Calculated properties

bare Co(0001) surface, N atom (in C6H18N3Ti; bonded to 2 C and Ti; one of 2 alike) of the adsorbed product of the step Ti(NMe2)4 → Ti(NMe2)3* + NMe2*, adsorbate coverage of 1.19 per nm²
functional: r²SCAN ΔSCF on r²SCAN+rVV10 geometries
remark: not checked against measurements; the product may have lower forms
initial-state part of the N 1s shift (relative to N bonded to 2 C and Ti in gaseous Ti(NMe2)4, after adding the adsorbate-free surface's work function): 1.94 eV